With HSE06 (partly with r2SCAN force constants) + T-matrix and Boltzmann transport, we obtain for As on the O site in wurtzite BeO in P6_3mc (neutral charge state, 1 unpaired electron, defect concentration 1 × 10²⁰ cm⁻³) (remark: the same calculation in r2SCAN missed its lab check; leaves out scattering by the defect's spin or reorientation; from a small supercell, whose images affect the defect strongly) a lattice thermal conductivity perpendicular to the c axis at 300 K of 124 W/m-K and a κL ∥ c at 300 K of 135 W/m-K. With DD-PBE0 on HSE06 geometries, we obtain for a complex of N on the O site and N on the O site in periclase (MgO) (charge +1, spin 1/2, about D2h symmetry) (remark: this charge is never the stable one) a combined contribution of all magnesium atoms to the net spin magnetisation of 0.10 electrons, a combined contribution of all nitrogen atoms to the net spin magnetisation of 0.86 electrons and a combined contribution of all oxygen atoms to the net spin magnetisation of 0.04 electrons. Calculations on a near-interfacial H_i defect in the a-Al2O3/single-layer WSe2 heterostructure (3.3 Å into the amorphous Al2O3 from interface 2, bonded to 1 O at charge +1, bonded to 2 Al at charge -1, Fermi level at the VBM of monolayer WSe2, against H2 molecules) with r2SCAN+rVV10 (remark: one site in one model; not checked against measurements) yield a defect formation energy in charge state -1 of 1.17 eV. With PBE0-D3(BJ)//ωB97X-D3(BJ), we obtain for the oxidative addition Ir(CH2CHCH2)(CO)2(g) + HI(g) → IrH(CH2CHCH2)I(CO)2(g) (remark: the same calculation in ωB97M-V missed its lab check on activation energies) a singlet TS enthalpy relative to isolated reactants (T = 298 K) of -30.0 kJ mol⁻¹. Calculations on HF cleavage of the Si-O bond in Si(CF3)(OH)2-OSiH3, a cluster model of a low-k film or silane monolayer, in aqueous solution (1 M etchant, 3 more waters treated explicitly, associative channel, distinct from the lowest-lying path found) with ωB97M-V/SMD//B3LYP-D4 (remark: this method missed its lab check) yield an effective activation Gibbs energy at 25 °C (maximum rise above the lowest preceding minimum, reactants included) of 29.2 kJ mol⁻¹. With rev-vdW-DF2, we obtain for an ordered monolayer of the carboxylic acid C5H10O2 (R-COOH → RCOO* + ½ H2, R = butyl) on adsorbate-free Cu(110) surface (1-molecule cell, 5.58 molecules/nm²) (remark: not checked against measurements; a thicker slab binds a little more weakly) a reaction energy per molecule relative to the uncoated surface and gas-phase molecules (negative = favorable) of -1.36 eV and an energy change per unit area on reaction of the gas with the uncoated surface (negative if energy is released) of -7.6 eV/nm². With harmonic transition-state theory on optB88-vdW//rev-vdW-DF2, we obtain for the reaction Ir(Me-amd)(CO)2* → Ir(CO)2* + Me-amd* on Ir(111) precovered with 6.2 CH3 per nm² (1.61 nm² cell, Me-amd: N,N'-dimethylacetamidinate) (remark: the same calculation in rev-vdW-DF2 missed its lab check on clean surfaces' barriers; a lower path may have been missed; the saddle is mainly another motion than the bond's breaking; may be too fast, as any rise to the separated fragments isn't counted) a log₁₀ of the forward rate constant kf (s⁻¹) at 200 °C of -2.9, a log₁₀ of the forward rate constant kf (s⁻¹) at 300 °C of -0.4, a log₁₀ of the forward rate constant kf (s⁻¹) at 400 °C of 1.4 and a log10 γ (reaction probability per gas-phase collision with the surface, no blocking by the layer, 300 °C) of -6.2. With harmonic transition-state theory on rev-vdW-DF2, we obtain for the reaction AlCpI2* → AlCpI* + I* on Al/Cu-terminated θ-CuAl2(101) (remark: this method missed its lab check on barriers) a log₁₀ of the forward rate constant kf (s⁻¹) at 200 °C of 12.5, a log₁₀ of the forward rate constant kf (s⁻¹) at 300 °C of 12.5, a log₁₀ of the forward rate constant kf (s⁻¹) at 400 °C of 12.5 and a log10 of the reaction probability per gas-surface collision at 300 °C of 0.0. Calculations on the aqueous cleavage of the Si-Si bond of Si(OH)-Si at a corner of a ten-atom cage cut from silicon and capped with H, as on a (111) face (a cluster model of silicon) by acid hydrolysis with H3O⁺ (3 extra explicit H2O, [etchant] = 1 M, direct route, no adduct) with ωB97M-V/C-PCM//B3LYP-D4 (remark: this method missed its lab check; the change with temperature is unreliable; probably too high, as the hydronium must stay beside the bond) yield a lg(k/s⁻¹) per bond from Eyring theory at 80 °C and c(etchant) = 1 mol/L of -15.1 and a lg(k/s⁻¹) per bond from Eyring theory at 160 °C and c(etchant) = 1 mol/L of -12.0. With LAK on r2SCAN geometries, we obtain for an O atom (bonded to 1 Ga and 2 Zn; to 1 Ga and 3 Zn without the defect; 2.35 Å from the defect) at an O vacancy holding two H (charge 0; as two H on metals; the missing O was bonded to 2 In and 2 Zn; nearest metals In at 2.0 Å, Zn at 2.0 Å, Zn at 2.2 Å, In at 2.7 Å and Ga at 3.3 Å) in amorphous InGaZnO4 (cooled at 3 K/ps) (remark: such values missed their lab check; a learned potential made the glass) a ¹⁷O quadrupolar coupling constant C_Q of 5.01 MHz. Calculations on a complex of Li on the Al site and B on the Al site in w-AlN (charge 0, spin 1, about C1 symmetry, nucleus: Al with 4 N at 1.87 to 1.91 Å, 3.03 Å from the atom with the most spin) with DD-PBE0 on HSE06 geometries yield a ²⁷Al nuclear quadrupole coupling constant (NQCC) of 4.98 MHz and an integrated spin magnetization in the atom's Voronoi volume of -0.001 electrons. Calculations on adsorbed CoH(PF3)4 on CoSi(100) (mixed Co/Si termination, I precoverage 3.8 nm⁻²) (1.56 nm² of surface per periodic cell) with rev-vdW-DF2 (remark: this method missed its lab check on clean surfaces; the search may have missed a lower arrangement of the layer) yield an Ead (negative = bound) of -0.70 eV and a coverage-induced change in adsorption energy from the clean surface (positive if weaker) of 0.01 eV. Calculations on dissolved Pt in NbSi2 in P6222 (rich limits set by the pure elements or spontaneous vacancies, ignoring other compounds) with PBEsol on r2SCAN geometries (remark: the same calculation in r2SCAN missed its lab check; this route is in doubt) yield an equilibrium activation energy for diffusion by the Nb vacancy mechanism, relative to its most stable site (Nb-rich limit) of 10.14 eV and an activation energy for Nb-vacancy-mediated diffusion at equilibrium under Si-rich conditions, referenced to the most stable site of 6.48 eV. Calculations on a Zn atom (bonded to 4 O at 1.93 to 2.06 Å) in amorphous oxide with a metal composition of In:Ga:Zn = 3:2:1 (defect-free quenched configuration #8) with HSE06 on r2SCAN geometries (remark: such values missed their lab check; a learned potential made the glass) yield a C_Q(⁶⁷Zn) of -20.8 MHz. With r2SCAN+rVV10//rev-vdW-DF2, we obtain for an adlayer of CHC on the Al termination of Ni2Al3(10-11) (1.21 nm² of surface per periodic cell) (remark: not checked against measurements) an adlayer formation energy per adsorbate at 0.8/nm², with gaseous CH4 and H2 as reference states of 2.93 eV, an adlayer formation energy per adsorbate at 1.7/nm², with gaseous CH4 and H2 as reference states of 2.95 eV, an adlayer formation energy per adsorbate at 3.3/nm², with gaseous CH4 and H2 as reference states of 3.11 eV, an adlayer formation energy per adsorbate at 4.1/nm², with gaseous CH4 and H2 as reference states of 3.15 eV, an adlayer formation energy per adsorbate at 5.8/nm², with gaseous CH4 and H2 as reference states of 3.47 eV and an adlayer formation energy per adsorbate at 6.6/nm², with gaseous CH4 and H2 as reference states of 3.58 eV. Calculations on Ga replacing As near the interface between a HfO2 overlayer and GaAs(110) (d = 7.3 Å from interface 1 on the GaAs side, upper GaAs (110) face contacting HfO2, 4×Ga coordination) with r2SCAN (remark: one site in one model; one charge is only metastable; the same calculation in HSE06 missed its lab check) yield an E(+2/+1) − EV, with EV of GaAs of -0.66 eV and an E(+1/0) − EV, with EV of GaAs of -0.13 eV.